First-principles data

Formula, Symmetry, Case, Theory, Remark, Result
"wz-GaN:Zn,Hf with 16.7% Zn and 16.7% Hf as percentages of all cation sites", -, "(0001) film, -2% biaxial strain, one Ga32Zn8Hf8N48 SQS", r2SCAN+rVV10, this method missed its lab check, in-plane optical dielectric constant (perpendicular to c) 5.85; high-frequency relative permittivity ε_∞ along c 6.12
bare TiN(100), -, "surface Ti atom (bonded to 5 N, and to C of the adsorbate; 0.1 Å above the adsorbate-free surface's top heavy atom) beside intact adsorbed pyridine, coverage 0.86 per nm²", r2SCAN on r2SCAN+rVV10 geometries, -, "ground-state q_Bader(Ti) 1.89 e; QTAIM charge of Ti in the presence of the core hole, including the hole's charge 1.52 e"
"one Ag atom on a free-standing h-BN sheet, one layer thick, with a 21.8° grain boundary built from 5-7 dislocation cores with N-N bonds", -, "relaxed adsorption geometry, approach from above, periodic sheet of 96 atoms", HSE06+rVV10 on r2SCAN+rVV10 geometries, "the cell has a second, opposite boundary", "absolute HOMO level on the vacuum scale, atom side -4.60 eV; bottom empty electronic level, measured from the vacuum level on the side where the atom sits -3.06 eV"
a-InGaZnO (In:Ga:Zn = 4:1:1), -, "In atom (neighbours O at 2.01, 2.06, 2.20, 2.22 and 2.36 Å; nearest metal In at 3.08 Å; 2.27 Å from the defect) at an O vacancy (charge +1; the missing O was bonded to 1 In, 1 Ga and 2 Zn; nearest metals Ga at 1.8 Å, In at 2.3 Å, Zn at 2.3 Å, Zn at 2.5 Å and Zn at 3.4 Å)", LAK on r2SCAN geometries, a learned potential made the glass; it may ionize in a larger cell; this form is never the stable one in HSE06, local s spin magnetization inside the PAW sphere 0.006 electrons; p spin population ρ_p inside the atom's PAW sphere 0.013 electrons; l = 2 spin population in the atom's PAW augmentation sphere 0.010 electrons
SiClOC(CH3)(CHC(CH3)(O)) adsorption on Si-terminated CoSi2(111), -, -, rev-vdW-DF2, -, d_max(C-O) within the adsorbate 1.45 angstrom; oxygen–silicon bond length in the adsorbate 1.66 angstrom; silicon–chlorine bond length in the adsorbate 2.07 angstrom
α-quartz SiO2, P3221, "C on Si's site next to interstitial K, charge +1, C1 symmetry, local vibrational mode: the highest of 4", RPBE at r2SCAN's lattice, "its lab check passed, but had no case like this; may depend on the cell's size and k-points; may lie within the host's longitudinal optical band", ω_harm 1213 cm^-1
the aqueous cleavage of the Mo-O bond of MoO2(OH)-OMoO2OH (a cluster model of MoO3) by OH⁻, -, "3 further explicit waters, etchant at 1 mol/L, hydrolysis", PBE0-D3(BJ)/SMD//B3LYP-D4, "this method missed its lab check; includes the metal's uptake of water; the metal may hold too few waters; forms with a further bridge, which can be much lower, were left out", "free energy of the pre-reaction complex with respect to the isolated reactants at 25 °C -106.9 kJ mol⁻¹; ΔG(separated reactants → TS) at 25 °C for Mo–O rupture -71.2 kJ mol⁻¹; relative free energy of the product complex (PC) at 25 °C, with the sum of the isolated reactants set to zero -90.3 kJ mol⁻¹"
ZrSi2(021) slab with one Sb atom substituted at the Zr site 4.3 Å below its Si-terminated surface, -, axes c < a < b, r2SCAN+rVV10 on rescaled rev-vdW-DF2 geometries, "the same calculation in rev-vdW-DF2 missed its lab check on pure metals; reference state: metastable, as a structure with a displaced host atom lies lower", "seg. energy (ref. like site at depth 4.6 Å, negative favors this site) 0.24 eV"